Simulation summary

We ran HSE on an O atom (bonded to 2 Si at 1.61 to 1.64 Å with an angle of 149°; 2.0 Å from the defect's centre; 0.3 Å into the amorphous SiO2 from the interface) at a regular Si-Si bond with added 2 H (charge 0; 1.3 Å into the Si from the interface) in a stack of nitrided SiO2/Si(001) (remark: one small model of the interface) and found that its IAO partial charge on O in the ground state is -0.90 e.

We ran HSE on an O atom (bonded to 2 Si at 1.61 to 1.62 Å with an angle of 129°; 4.8 Å from the defect's centre; 6.1 Å into the amorphous SiO2 from the interface) at interstitial H (charge -1; 5.2 Å into the amorphous SiO2 from the interface) in a stack of monoclinic HfO2(001) on amorphous SiO2 (remark: one small model of the interface) and found that its IAO partial charge on O in the ground state is -0.93 e.